Simulation summary

compound	symmetry	case	functional	remark	result
Y2PTe	R-3m	-	PET-MAD-S 1.6 (machine-learned potential)	-	E_form -1.81 eV per atom
Rb2NaIrO6	Fm-3m	-	HSE	-	theoretical band gap 1.32 eV
MgHgIrCu3	R3m	-	LDA	-	electronic density of states near the Fermi level (within about 0.4 eV) 0.418 states/eV per atom; ΔH_mix relative to Mg2IrCu3 (R-3m) and Hg2IrCu3 (R-3m) -43.33 meV atom⁻¹
PdTi5	Cmmm, orthorhombic	+2% uniaxial strain along [100]	GGA-PBEsol	-	minimum optical phonon frequency ω_min at the Γ point (imaginary modes negative) 70.55 cm⁻¹
Cr2SiMoC4	P3m1	on the lattice of Ti2SiMoC4	r²SCAN	-	net spin moment 0.62 Bohr magnetons per atom
VCu3S2Te2	Cmm2, orthorhombic	-	GGA-PBEsol	-	CBM effective mass 1.29 m_e
NaAg3HfS4	P-43m	-	r²SCAN	-	cell volume per atom 25.3 Å3/atom
Mn3Ru	Pm-3m	-	HSE	doubtful	theoretical band gap 0.00 eV